Calculated properties

AgHgCdGaS4 [Pc] by r2SCAN -> volume 23.6 Å³ per atom
SrSnS2 [R-3m] by r2SCAN -> volume 26.5 Å³ per atom
Li2NbNi9Cu2Sb4 [I4/mmm] by r2SCAN -> net spin moment 0.00 Bohr magnetons per atom
Hf5Zr2N2 [C2/m] by r2SCAN -> K0 142 GPa
LaNiSi [P2_13] by r2SCAN -> root-mean-square Fermi speed ⟨v_F²⟩^(1/2) 1.95 10⁵ m/s, a-axis plasma frequency 2.15 eV, Drude plasma frequency for E ∥ b 2.15 eV, plasma frequency along the c axis 2.15 eV
Li9Sr2Cu19 [P-3m1] by r2SCAN+rVV10, with faces that a learned potential relaxed and DFT didn't -> E_form of a 5 nm particle from MLFF-relaxed slabs not re-relaxed in DFT 0.120 eV/atom
Ca5V3O13 [P-6] by r2SCAN -> shear modulus G 31 GPa, E-modulus 82 GPa
GaZr4Sn3Te2S2 [P-42m] by r2SCAN -> crystallographic density Dx 7.01 g/cm³, ΔE vs. competing phases 101 meV atom⁻¹, cohesive energy 4.73 eV/atom, total DOS at the Fermi energy 0.22 per eV per atom